First-principles data

Q: What does OFR2 give for FeZn₃Zr₂ in R3̄m (remark: doubtful: it includes the strain energy of another functional's geometry)?
A: The formation energy per atom is -0.25 eV atom⁻¹.

Q: What does vdW-DF3-opt1 give for C₃S₂SeY₆ in C2/m?
A: The formation energy per atom is -1.43 eV atom⁻¹.

Q: What does SevenNet-0 (machine-learned potential) give for Al₂MgS₂SeTe in P1?
A: The formation energy per atom is -1.00 eV atom⁻¹.

Task: estimate the HSE06 result for CdHgSe₂ in P4/mmm.
Answer: formation energy per atom -0.35 eV atom⁻¹

Task: estimate the MS-PBEl result for Sr2SeF2 in I4/mmm.
Answer: formation energy per atom -3.10 eV atom⁻¹

Q: What does PET-OMat-S (machine-learned potential) give for LaCuAuGe2 in I-4m2?
A: The formation energy per atom is -0.59 eV atom⁻¹.

Task: estimate the TPSS result for Bi₂Ga₃InP₂ in Amm2 (remark: doubtful: it includes the strain energy of another functional's geometry).
Answer: formation energy per atom -0.02 eV atom⁻¹

Task: estimate the GAM result for HgMgZnS3 in Cm.
Answer: formation energy per atom -0.54 eV atom⁻¹

Task: estimate the HSE06 result for CaZnHf2O6 in Imm2 (remark: doubtful: it includes the strain energy of another functional's geometry).
Answer: formation energy per atom -3.11 eV atom⁻¹

Q: What does WC give for Br₃Cl₃Cs₂Zr in P1 (remark: doubtful: it includes the strain energy of another functional's geometry)?
A: The formation energy per atom is -1.93 eV atom⁻¹.

Task: estimate the OFR2 result for stannite Cu₂Se₄SiZn (remark: doubtful: it includes the strain energy of another functional's geometry).
Answer: formation energy per atom -0.42 eV atom⁻¹

Task: estimate the r2SCAN+D4 result for CsCu₂Na₄RbS₄ in Cmmm (remark: doubtful: it includes the strain energy of another functional's geometry).
Answer: formation energy per atom -1.08 eV atom⁻¹

Task: estimate the MACE-MPA-0 (machine-learned potential) result for IrTi₃ in Immm.
Answer: formation energy per atom -0.57 eV atom⁻¹

Task: estimate the SevenNet-0 (machine-learned potential) result for CuIr₂Mg₈Mn in P422 (remark: not the ground state).
Answer: formation energy per atom -0.18 eV atom⁻¹

Task: estimate the rev-vdW-DF2 result for V10CuAg in C2/m (remark: doubtful: it includes the strain energy of another functional's geometry).
Answer: formation energy per atom 0.11 eV atom⁻¹

Q: What does r2SCAN give for SSeZr₄ in C2/m?
A: The formation energy per atom is -1.13 eV atom⁻¹.

Q: What does r2SCAN give for BaGaPd in P6̄m2?
A: The formation energy per atom is -0.64 eV atom⁻¹.

Q: What does HSE06 give for HgPb₅S₆ in P3̄m1?
A: The formation energy per atom is -0.47 eV atom⁻¹.

Task: estimate the MS-B86bl result for B₆MgY₂ in P6/mmm.
Answer: formation energy per atom -0.42 eV atom⁻¹

Task: estimate the vdW-DF2 result for AgAu₂In₂Pd₃ in C222.
Answer: formation energy per atom -0.22 eV atom⁻¹

Q: What does r2SCAN give for MgPb₃S₂Se₂ in R3m?
A: The formation energy per atom is -0.86 eV atom⁻¹.

Q: What does r2SCAN give for AuAgF6 in P312?
A: The formation energy per atom is -1.20 eV atom⁻¹.

Task: estimate the PBEsol result for CaPd2Zn2 in I4/mmm.
Answer: formation energy per atom -0.50 eV atom⁻¹

Q: What does r2SCAN give for Cu2CaGeSe4 in I-42m?
A: The formation energy per atom is -0.73 eV atom⁻¹.

Task: estimate the r2SCAN-L result for Mg3PtZn3Ge2 in P-62m.
Answer: formation energy per atom -0.30 eV atom⁻¹

Task: estimate the rev-vdW-DF2 result for I₈LiRb₃ in Cm (remark: doubtful: it includes the strain energy of another functional's geometry).
Answer: formation energy per atom -1.22 eV atom⁻¹

Task: estimate the r2SCAN+D3(BJ) result for AsCa₂LiNaP in Pm (2 + 2 superlattice).
Answer: formation energy per atom -1.09 eV atom⁻¹

Task: estimate the PBEsol result for Al₂CaSe₄ in I422.
Answer: formation energy per atom -1.17 eV atom⁻¹

Q: What does PET-OMat-S (machine-learned potential) give for Cd₃Se₇Zn₄ in R3m?
A: The formation energy per atom is -0.65 eV atom⁻¹.

Task: estimate the r2SCAN result for ORa₃S₅Sr₃ in Cm.
Answer: formation energy per atom -2.36 eV atom⁻¹

Q: What does PBEsol give for CrRu₂Si in R3̄m?
A: The formation energy per atom is -0.43 eV atom⁻¹.

Task: estimate the r2SCAN+D3(BJ)+SOC result for Zr6WPt in I4/mmm.
Answer: formation energy per atom -0.20 eV atom⁻¹